Calculated properties

We ran PBEsol against the same mixture on Al4SiC4 (space group P63mc) (compare: mixture) and found that its E(compound) − E(competing-phase mixture) in PBEsol is 48 meV atom⁻¹.
When NaAg$_{3}$TiS$_{4}$ (space group #215) is calculated with r2SCANh, the magnetization M is 0.00 μB/atom.
We ran constrained RPA (on PBEsol's bands without spin) on ThTiI6 (space group R3) and found that its on-site Coulomb repulsion U in the frontier d bands from constrained RPA is 1.9 eV, its J$_{H}$ (cRPA, frontier d bands) is 0.22 eV, its frontier d-band interaction-to-bandwidth ratio U/W (cRPA) is 6.06 and its ratio of the intersite electron-transfer energy cost to the hopping-induced orbital broadening is 4.15.
We ran r2SCAN+D4 on HgTe (space group I41/amd) and found that its formation energy from the elements is 0.08 eV/atom. In experiments on HgTe (F-43m), the formation enthalpy is -33.9 kJ/mol (298 K).
When Rb$_{2}$AlS$_{2}$I (space group #66) is calculated with HSEsol, the calculated minimum direct energy gap is 4.54 eV, the ρ$_{calc}$ is 3.32 g cm⁻³ and the energy above the convex hull of competing phases is 52 meV atom⁻¹.
When BaCrPF (space group #129) is calculated with r2SCAN, the formation energy from the elements is -2.09 eV/atom.
When Ca$_{2}$FeGaO$_{6}$ (space group #14) is calculated with PBE, the ρ$_{calc}$ is 4.63 g cm⁻³, the energy above the convex hull of competing phases is 15 meV atom⁻¹ and the E$_{coh}$ is 5.07 eV/atom.
We ran r2SCAN on Na$_{2}$PtH$_{6}$ (space group #162) and found that its ρ$_{calc}$ is 4.12 g cm⁻³, its energy above the convex hull of competing phases is 176 meV atom⁻¹ and its E$_{coh}$ is 2.69 eV/atom.
We ran r2SCAN on HfMn$_{6}$Sn$_{5}$Sb (space group #187) and found that its ρ$_{calc}$ is 8.46 g cm⁻³, its E$_{coh}$ is 3.53 eV/atom and its N(E$_{F}$) is 0.791 per eV per atom.
We ran PBE on LuPd2Si (space group Pnma) and found that its rigidity modulus is 53.6 GPa and its Young's modulus E is 142 GPa.
When Li$_{3}$SbO$_{4}$ (space group #139) is calculated with r2SCAN, the calculated minimum direct energy gap is 3.12 eV.
When EuSc4S5 (space group R-3m) is calculated with r2SCAN, the formation energy from the elements is -2.16 eV/atom.